monoclinic ZrO2 (space group P21/c), interstitial F next to interstitial H, in its lowest form at each charge; HSE06 hybrid DFT (remark: the pair may not be bound; it may have changed its form; not checked against measurements); ΔE$_{form}$ (-2% biaxial strain, (001) plane, q = -2, E$_F$ at VBM) 302 meV
wurtzite GaN, Ga-site Pd, in its lowest form at each charge; HSE06 hybrid DFT (remark: a doubtful electronic state; it may have changed its form; not checked against measurements); ΔE$_{form}$ (-2% biaxial strain, (001) plane, q = -1, E$_F$ at VBM) 60 meV
wurtzite AlN, Si-B pair ($\mathrm{Si_{Al}}$–$\mathrm{B_{Al}}$), in its lowest form at each charge; HSE06 hybrid DFT (remark: it may have changed its form; not checked against measurements); ΔE$_{form}$ (-2% biaxial strain, (001) plane, q = +1, E$_F$ at VBM) -716 meV
HfO2 (space group Pca21), vacancy of O next to a vacancy of O, in its lowest form at each charge; HSE06 hybrid DFT (remark: the pair may not be bound; a doubtful electronic state; a charge isn't stable at this strain; not checked against measurements); ΔE$_{form}$ (-2% biaxial strain, (001) plane, q = +2, E$_F$ at VBM) -15 meV